Calculated properties

The band of the O-H stretch of weakly hydrogen-bonded OH bonded to Si (the higher in wavenumber of 2 such; 2 modes per cell) at the reacting site after the step Sn-O-H* + HfCl4 → Sn-O-HfCl3* + HCl (earlier: SnCl4 binds at O-H and loses Cl as HCl, then H2O replaces the grafted group's Cl with OH, releasing HCl (three times)) on Q³ α-cristobalite SiO2(101) surface (4.9 SiOH nm⁻²) (1.6 nm² cell) was studied in r2SCAN+rVV10 (remark: such values missed their lab check in r2SCAN+rVV10; the product may have lower forms), where its lowest harmonic frequency in the band equals 3749 1/cm and its ω_harm (highest mode of the band) equals 3775 1/cm.